Compound & Space group & System & Theory & Remark & Result \\
\hline
amorphous InGaZnO4 of low density (4.75 g/cm³) & - & O atom (bonded to 2 In and 1 Zn; 3.39 Å from the defect) at an O vacancy (charge 0; the missing O was bonded to 2 In and 1 Ga; nearest metals In at 1.7 Å, Ga at 1.7 Å, In at 1.8 Å, Zn at 3.4 Å and In at 3.8 Å) & HSE06 on r2SCAN geometries & such values missed their lab check; a learned potential made the glass & oxygen-17 quadrupolar coupling C_Q 5.66 MHz \\
Ag & Fm$\bar{3}$m, no. 225 & pair of substitutional In and Pt atoms on the Ag sublattice, 108-atom host supercell & r²SCAN & - & pair separation r(In–Pt) for the most stable structure identified 2.78 Å \\